Computed values

1. amorphous mixed oxide of indium, gallium and zinc in the atomic proportions 2:1:2, O atom (bonded to 2 In and 1 Ga; 3.16 Å from the defect) at an O vacancy (charge +2; the missing O was bonded to 1 In, 1 Ga and 1 Zn; nearest metals Ga at 1.9 Å, Zn at 2.0 Å, In at 2.6 Å, Ga at 3.3 Å and Ga at 3.3 Å): r2SCAN meta-GGA (remark: such values missed their lab check; a learned potential made the glass; includes a lasting rearrangement of the glass) oxygen-17 quadrupolar coupling C_Q 5.09 MHz, quadrupolar asymmetry parameter ηQ 0.51
2. amorphous gallium zinc oxide with an atomic Ga:Zn ratio of 1:5, O atom (bonded to 1 Ga and 2 Zn; to 1 Ga and 3 Zn without the defect; 3.72 Å from the defect) at an O vacancy holding two H (charge 0; as two H on metals; the missing O was bonded to 4 Zn; nearest metals Zn at 1.6 Å, Zn at 2.1 Å, Zn at 2.1 Å, Zn at 2.7 Å and Zn at 3.5 Å): LAK on r2SCAN geometries (remark: such values missed their lab check; a learned potential made the glass; includes a lasting rearrangement of the glass) oxygen-17 quadrupolar coupling C_Q 2.83 MHz
3. amorphous gallium zinc oxide with an atomic Ga:Zn ratio of 2:1, O atom (bonded to 2 Ga and 1 Zn; 2.88 Å from the defect) at interstitial H (charge -1; as a hydroxyl; nearest metals Ga at 2.5 Å, Ga at 2.7 Å, Ga at 3.1 Å, Ga at 3.3 Å and Ga at 3.3 Å): LAK on r2SCAN geometries (remark: such values missed their lab check; a learned potential made the glass; metals trap two of the electrons; includes a lasting rearrangement of the glass) oxygen-17 quadrupolar coupling C_Q 4.47 MHz
4. amorphous gallium zinc oxide with an atomic Ga:Zn ratio of 5:1, O atom (bonded to 2 Ga and 1 Zn; 3.84 Å from the defect) at interstitial H (charge +1; as a hydroxyl; nearest metals Ga at 2.4 Å, Zn at 2.5 Å, Ga at 3.0 Å, Ga at 3.1 Å and Ga at 3.2 Å): HSE06 on r2SCAN geometries (remark: such values missed their lab check; a learned potential made the glass) oxygen-17 quadrupolar coupling C_Q 5.40 MHz